Task: estimate the DFT (LDA) result for Ta2TeSe2S in P3m1 (remark: doubtful: it includes the strain energy of another functional's geometry).
Answer: E<sub>mix</sub> (ref. Ta<sub>2</sub>Se<sub>3</sub>S and Ta<sub>2</sub>Te<sub>3</sub>S, both P3m1) 11.01 meV per atom